| Formula | Space group | Case | Functional | Remark | Result |
|---|---|---|---|---|---|
| an In dangling bond (backed by two As and one O) near the interface of HfO2 on In-terminated InAs(001) | - | 0.3 Å into the InAs from interface 1, the upper cation-terminated (001) face of InAs against HfO2, total charge 0, reaction: In• + NH3 → In-NH2 + H | r2SCAN | one path at one site in one model; the released atom ends up bonded, not free; not checked against measurements | energy of the transition state with respect to the neutral dangling bond plus free NH$_{3}$ 1.68 eV; energy change from the isolated neutral dangling bond and gaseous NH$_{3}$ to the final state 0.82 eV |
| the reaction Ru(hfac)2(CO)2(g) + 12 O3(g) + 5 H2(g) → Ru(s) + 6 CO2(g) + 6 CO(g) + 12 O2(g) + 12 HF(g) | - | hfac: hexafluoroacetylacetonate | rev-vdW-DF2 | this method missed its lab check, putting depositions too far uphill | reaction energy from total electronic energies -39.53 eV; ΔG at 200 °C with each gas at 1 bar -52.86 eV; ΔG at 300 °C with each gas at 1 bar -55.67 eV; ΔG at 400 °C with each gas at 1 bar -58.44 eV |
| CoCl adsorbed on the Al/Co-terminated (110) surface of CoAl precovered with Al at 14.3 nm⁻² | - | slab cell with a surface area of 0.91 nm² | RPBE//rev-vdW-DF2 | the same calculation in rev-vdW-DF2 missed its lab check on clean surfaces; the surface itself rearranges; an adsorbed state may be short-lived; the program warned about an electronic state | ΔΔE_ads vs. clean surface (positive = weaker binding) -0.39 eV |
| gas-phase reaction NbF$_{5}$ + CH$_{3}$SH → Nb(CH$_{3}$S)F$_{4}$ + HF | - | - | ωB97X-D3(BJ) | - | activation entropy ΔS‡ at 298 K and 1 bar for the singlet pathway from isolated reactants -161.2 J/(mol K); ΔZPVE from the separated reactants to the singlet TS -1.1 kJ mol⁻¹ |
| O dangling bond (backed by one Si) with added H near the interface of SiO2 on Si(110) (model 2) | - | at a depth of 3.6 Å in amorphous SiO$_{2}$ from interface 2 | HSE06 | one site in one model; a lower structure may be missing; this method missed its lab check | E$_{bind}$ (isolated H atom reference, E$_{F}$ = E$_{VBM}$(Si), > 0 if bound) 5.17 eV; hydrogen binding energy referenced to the free atom for a Fermi level in the middle of the silicon band gap (positive when bound) 4.60 eV; energy gained on binding a free hydrogen atom when the Fermi level lies at the conduction band minimum of silicon 4.04 eV |
| TiN | #225 | periodically ordered alloy containing 1 Fe_Ti per 8 Ti lattice sites, neutral Ti7FeN8 cell of symmetry Fm-3m, in tension along [100], other stresses relaxed | r2SCAN | - | magnetic moment per 16-atom cell at 0% tensile strain 3.55 μ_B; magnetic moment per 16-atom cell at 1% tensile strain 3.53 μ_B; magnetic moment per 16-atom cell at 2.5% tensile strain 3.49 μ_B; magnetic moment per 16-atom cell at 5% tensile strain 3.43 μ_B; magnetic moment per 16-atom cell at 7.5% tensile strain 3.39 μ_B; magnetic moment per 16-atom cell at 10% tensile strain 3.39 μ_B |
| Ta(NtBu)(NEt2)3 adsorbed on hydroxylated β-Ga2O3(010), with 5.8 terminal OH and 5.8 bridging OH per nm² | - | coverage 0.49 per nm², reacted: TaC16H40N4 (with H from the surface, on O) | r2SCAN+rVV10 | not checked against measurements; other products may be lower | reactive chemisorption energy, gas-phase reference (negative = exothermic) -2.12 eV |
| cubic BAs | F-43m | Cr migration by the interstitial mechanism, path: the lowest for long-range travel, charge +1 | r2SCAN | not checked against measurements | E$_{mig}$ 1.70 eV; activation volume for migration (positive when the barrier increases with pressure) 5.0 Å3; strain derivative of the migration barrier for biaxial strain in the (001) plane (tensile positive) -68 meV/%; minimum strain derivative of the migration barrier over orientations, uniaxial stress along [110] (tensile strain positive) -72 meV/%; upper limit over orientations of the slope of hopping barrier versus tensile strain, uniaxial loading along [110] 5 meV/% |
| amorphous In-Ga-Zn oxide (In:Ga:Zn = 1:3:2) | - | Zn atom (bonded to 4 O; 3.92 Å from the defect) at interstitial H (charge -1; as H on metal; nearest metals In at 1.9 Å, Ga at 1.9 Å, Zn at 2.0 Å, Ga at 3.1 Å and Ga at 3.3 Å) | r2SCAN | not checked against measurements; a learned potential made the glass; usually not the lowest form at this charge; without the cell's charged background, about 0.2 eV higher per unit of positive charge; with the core hole its sign may differ | initial-state Zn 1s core-level binding energy shift relative to the Zn average in the defect-free film -0.14 eV; initial-state ΔBE(Zn 1s) vs. the same atom without the defect 0.09 eV |
| Mo2N | I41/amd | Na on Mo's site | RPBE on r2SCAN geometries | not checked against measurements; the host's order may not be its lowest; the perfect host can distort, which makes this less sure; may not be converged with the cell's size | heat of solution of sodium (references: bulk Na and bulk Mo) 0.37 eV |
| MgO | - | lithium–nitrogen defect pair ($\mathrm{Li_{Mg}}$–$\mathrm{N_{O}}$), lowest formation energy configuration for each q | HSE06 | not checked against measurements | trap level E$_{t}$ − E$_{v}$ (3+/0) 1.25 eV |
| aqueous Si-O bond cleavage by HF in the silylated oxide or low-k film cluster model SiH(CH$_{3}$)$_{2}$-OSiH$_{3}$ | - | 3 additional explicit water molecules, 1 M etchant, associative mechanism | r2SCAN-D4/SMD//B3LYP-D4 | this method missed its lab check | Gibbs free energy of association of the separated reactants into the reactant complex at 25 °C 25.9 kJ mol⁻¹; free energy ΔG of the reaction intermediate referenced to infinitely separated reactants (adduct, 25 °C) 76.3 kJ mol⁻¹; Gibbs free energy of TS2 (Si–O bond cleavage with 2 H transfers) relative to the separated reactants at 25 °C 77.1 kJ mol⁻¹; G$_{rel}$ of the product complex (25 °C, reference: infinitely separated reactants) 21.1 kJ mol⁻¹ |
| perovskite-phase BaZrO$_{3}$ with 1 gallium and 1 tantalum co-substituted for zirconium in every 8 formula units | - | zero-stress geometry in P4/m, lowest-energy atomic arrangement found, axes chosen so that a$_{pc}$ ≤ b$_{pc}$ ≤ c$_{pc}$ | PBEsol | the same calculation in PBEsol on the r2SCAN+rVV10 structure missed its lab check | optical dielectric constant along the a axis 4.97; high-frequency dielectric constant along b 4.97; optical permittivity ε$_{∞}$ along c 4.98 |
| the gas-phase ion-pair formation e⁻ + AlMe(NMe2)2 → AlMe(NMe2)⁻ + NMe2⁺ (rearranged) + e⁻ | - | - | r2SCAN-D4//ωB97X-D3(BJ) | not checked against measurements | minimum energy thermochemically required for the reaction at 0 K 8.74 eV |
| cubic In$_{2}$O$_{3}$ | - | mercury at the indium position ($\mathrm{Hg_{In}}$), In site with 6 O ligands, mean bond length 2.19 Å, net spin moment 0 μB when the charge is +1 and 1 μB when it is 0 | DD-r2SCAN | - | configuration coordinate displacement ΔQ for the +1/0 transition 2.12 amu^½ Å; maximum displacement of any atom between the q = +1 and q = 0 geometries 0.18 angstrom |
| bare 4H-SiC(11-20) | - | etch step CF3I(g) → CF2 (near the surface, with no covalent bond to it) + F (on 1 Si) + I (on 1 C and 1 Si) (CF3I breaking its C-I bond), 1.07 nm² cell | r2SCAN+rVV10 | - | QTAIM charge of the reacting Si atom in the transition state 2.77 e; QTAIM charge of the reacting I atom in the transition state 0.12 e |